Computed values

rev-vdW-DF2//r2SCAN+rVV10 gives a full inhibitor layer of butanethiol (bound by BuSH → C4H9S* + ½ H2) on bare Mo(110) surface (1.54 nm² supercell, coverage of 5.9 molecules/nm²) (remark: r2SCAN+rVV10 missed its lab check on layers' densities and losses) a layer-averaged reaction energy per molecule of -2.52 eV and a ΔEr of re-attaching the weakest-held molecule of -2.20 eV.
rev-vdW-DF2//r2SCAN+rVV10 predicts that a full inhibitor layer of diethyl disulfide (bound by Et2S2 → 2 C2H5S*) on bare W(110) surface (1.48 nm² supercell, coverage of 2.7 molecules/nm²) (remark: r2SCAN+rVV10 missed its lab check on layers' densities and losses) has a layer-averaged reaction energy per molecule of -4.66 eV and a ΔEr of re-attaching the weakest-held molecule of -4.05 eV.
ωB97M-V//r2SCAN+rVV10 predicts that a full inhibitor layer of butanoic acid (bound by nPrCOOH + OH* → C4H7O2* + H2O) on amorphous HfO2 with 6.7 OH per nm² (1.19 nm² cell, 5.0 molecules per nm²) (remark: r2SCAN+rVV10 missed its lab check on layers' densities and losses; one patch of a glass that a learned potential made) has a layer-averaged reaction energy per molecule of -0.73 eV and a ΔEr of re-attaching the weakest-held molecule of -0.24 eV.
optB88-vdW//r2SCAN+rVV10 gives a full inhibitor layer of bis(dimethylamino)dimethylsilane (bound by SiMe2(NMe2)2 → SiC6H17N2* + ½ H2) on bare Ru(0001) surface (1.57 nm² supercell, coverage of 1.9 molecules/nm²) (remark: r2SCAN+rVV10 missed its lab check on layers' densities and losses) a layer-averaged reaction energy per molecule of -1.17 eV and a ΔEr of re-attaching the weakest-held molecule of -0.69 eV.
ωB97M-V//r2SCAN+rVV10 predicts that a full inhibitor layer of methanesulfonic acid (bound by MeSO3H + OH* → CH3SO3* + H2O) on amorphous SiO2 film surface with an areal OH density of 4.1/nm² (1.45 nm² supercell, coverage of 3.4 molecules/nm²) (remark: r2SCAN+rVV10 missed its lab check on layers' densities and losses; one patch of a glass that a learned potential made; the slab has a lower form) has a layer-averaged reaction energy per molecule of -0.27 eV and a ΔEr of re-attaching the weakest-held molecule of -0.20 eV.
optB88-vdW//r2SCAN+rVV10 gives a full inhibitor layer of butylamine (bound by BuNH2 → C4H11N*) on NH2/NH-terminated amorphous Si3N4 (4.3 NH2/nm², 4.3 NH/nm²) (1.16 nm² supercell, coverage of 1.7 molecules/nm²) (remark: r2SCAN+rVV10 missed its lab check on layers' densities and losses; another form might fill its gaps; one patch of a glass that a learned potential made; sensitive to the site; the slab has a lower form) a layer-averaged reaction energy per molecule of -0.93 eV and a ΔEr of re-attaching the weakest-held molecule of -0.77 eV.
HSE06-D3(BJ)//r2SCAN+rVV10 predicts that a full inhibitor layer of butylsilane (bound by SiH3(nBu) + H* → SiC4H11* + H2) on amorphous Al2O3 film surface with an areal OH density of 7.2/nm² (1.11 nm² supercell, coverage of 2.7 molecules/nm²) (remark: r2SCAN+rVV10 missed its lab check on layers' densities and losses; one patch of a glass that a learned potential made; sensitive to the site; the slab has a lower form) has a layer-averaged reaction energy per molecule of -1.45 eV and a ΔEr of re-attaching the weakest-held molecule of -1.22 eV.
RPBE//r2SCAN+rVV10 gives a full inhibitor layer of isopropanol (bound by iPrOH → C3H7O* + ½ H2) on bare TiN(100) (1.78 nm² cell, 5.0 molecules per nm²) (remark: r2SCAN+rVV10 missed its lab check on layers' densities and losses; its electronic state is in doubt) a layer-averaged reaction energy per molecule of -0.19 eV and a ΔEr of re-attaching the weakest-held molecule of 0.56 eV.
RPBE//r2SCAN+rVV10 predicts that a full inhibitor layer of imidazole (bound by imidazole → C3H3N2* + ½ H2) on bare Cu(111) surface (1.48 nm² supercell, coverage of 6.1 molecules/nm²) (remark: r2SCAN+rVV10 missed its lab check on layers' densities and losses) has a layer-averaged reaction energy per molecule of 0.90 eV and a ΔEr of re-attaching the weakest-held molecule of 1.72 eV.